When BiPo2O5F in No. 156 is calculated with r2SCAN, the mean atomic volume is 14.2 A^3/atom.
When Lu2MoFe3 in No. 166 (double counting: fixed, bands: r2scan, kelvin: 600) is calculated with r2SCAN+DMFT at 600 K with a fixed double counting, paramagnetic, the energy gap from paramagnetic DMFT is 0.0 eV, the largest screened local moment along one axis from paramagnetic DMFT is 0.80 μB and the largest instantaneous local magnetic moment along one axis from DMFT is 1.96 μB.
When BaLa2Ga2As4 in No. 14 is calculated with r2SCAN, the density ρ is 5.67 g/cm^3, the energy above the convex hull of competing phases is 74 meV per atom and the cohesive energy of the solid is 4.20 eV per atom.
When Mn4CoGe in No. 131 is calculated with r2SCAN, the maximum spin polarization of the current over all directions is 8 %, the maximal altermagnetic spin-splitting energy is 0.70 eV, the average altermagnetic spin splitting is 0.095 eV and the E(lowest non-altermagnetic order) − E(lowest altermagnetic order) is 53.5 meV per magnetic atom.
We ran r2SCAN+rVV10 on RuSbTe4 in No. 29 and found that its mean atomic volume is 27.5 A^3/atom.
When MnScF6 in No. 15 is calculated with r2SCAN+U, the ΔH_f is -3.50 eV per atom.
We ran r2SCAN+U on Ag2Mn3(P2O7)2 in No. 2 and found that its density ρ is 4.42 g/cm^3 and its energy above the convex hull of competing phases is -4 meV per atom.
When TmY3Se3S3 in No. 199 is calculated with HSE06 (remark: 4f levels left out), the computed bandgap energy is 2.82 eV.
We ran optB86b-vdW on GeSi2Te3 in No. 160 and found that its density ρ is 5.20 g/cm^3, its energy above the convex hull of competing phases is 72 meV per atom and its density of states at the Fermi energy is 0.06 per eV per atom.
When HoMnPS in No. 31 is calculated with r2SCAN+rVV10, the density ρ is 5.42 g/cm^3 and the energy above the convex hull of competing phases is 68 meV per atom.
We ran r2SCAN on the (01-12) WRe3C2 surface in No. 156 and found that its surface energy σ is 3.85 J m⁻².
We ran r2SCAN on Ca7B2 in No. 164 (remark: the magnetic order is undecided) and found that its total magnetic moment per atom is 0.02 μB/atom.